Calculated properties

| compound | symmetry | case | functional | remark | result |
|---|---|---|---|---|---|
| NbHfPb₂O₆ | P4/mmm, No. 123 | shear strain of +2.25% between the [110] and [001] directions | optB88-vdW | - | average DOS within approximately ±0.2 eV of the Fermi level 0.348 states/eV per atom |
| BIn2N3 | P3m1 | - | GGA-PBE | doubtful: it includes the strain energy of another functional's geometry | E_f 0.3 eV atom⁻¹ |